Calculated properties

MACE-MPA-0 (machine-learned potential) predicts that K2NiCl4 (I4/mmm) has a volume of 26 Å3/atom.

HSE06 predicts that a (100)-oriented surface of tetragonal Ag$_{3}$Sn (I4/mmm) (thickness t = 6.3 Å) has an average DOS within approximately ±0.2 eV of the Fermi level of 0.336 states/eV per atom.